Compound & System & Method & Remark & Electronic reaction energy [eV] & Reaction free energy with each gas at 1 bar (200 °C) [eV] & Reaction free energy with each gas at 1 bar (300 °C) [eV] & Reaction free energy with each gas at 1 bar (400 °C) [eV] \\
\hline
reaction Rh(acac)(CO)2(g) + 1/2 H2(g) → Rh(s) + CH3CCH(g) + CH2CO(g) + 2 CO(g) + H2O(g) & acac: acetylacetonate & r2SCAN+rVV10//rev-vdW-DF2 & this method missed its lab check, putting depositions too far uphill & 4.76 & 1.83 & 1.27 & 0.71 \\
reaction Ru(EtCp)(dmpd)(g) + 6 HCHO(g) → Ru(s) + 7 C2H2(g) + 6 CO(g) + 9 H2(g) & dmpd: 2,4-dimethylpentadienyl & optB88-vdW//rev-vdW-DF2 & this method missed its lab check, putting depositions too far uphill & 19.13 & 6.53 & 4.39 & 2.21 \\